Simulation summary

## tetragonal TiAu3 in P4/mmm
DFT-LDA results
density of electronic states g(E) within roughly 0.2 eV on either side of the Fermi level: 0.751 states/eV per atom
⟨vF⟩: 4.661 10⁵ m/s